Computed values

[MS2] MgAu2CoC [P4/mmm]: electronic density of states near the Fermi level (within about 0.2 eV) = 0.359 states/eV per atom, spin polarization near the Fermi level = -47.99 %, maximum site-projected spin moment = 1.518 μ_B
[SCAN+rVV10] molybdenum telluride (MoTe₂) [#186], on the lattice of ZrTe2: electronic density of states near the Fermi level (within about 0.2 eV) = 0.788 states/eV per atom
[LDA] VFeCoNi intermetallic [#47], on the lattice of VRuCoNi (remark: doubtful): electronic density of states near the Fermi level (within about 0.2 eV) = 0.711 states/eV per atom, mean Fermi speed = 2.638 10⁵ m/s, spin polarization near the Fermi level = -45.02 %, maximum site-projected spin moment = 1.663 μ_B, magnetocrystalline anisotropy energy (positive for an easy axis) = -0.001 meV atom⁻¹, K_MCA (> 0 for an easy axis) = -0.013 MJ/m³
[HSE06] AgCuBi intermetallic [#139], +1.2% uniaxial strain along [100]: electronic density of states near the Fermi level (within about 0.2 eV) = 0.377 states/eV per atom